Calculated properties

r2SCAN+rVV10 gives a surface Ta atom (bonded to H and 10 Ta, and to B of the adsorbate; level with the adsorbate-free surface's top heavy atom; one of 2 alike) beside reacted B2H6 (split into 2 × BH2 (on Ta) and 2 × H (on Ta)) on Ta(110) (clean surface) (0.81 nm⁻² coverage) (remark: other products may be lower) a Ta–H bond length of 2.03 angstrom, a minimum Ta–Ta bond length of 2.80 angstrom, a longest Ta–Ta bond length of 3.36 angstrom and a bond length between surface Ta and adsorbate B of 2.46 angstrom.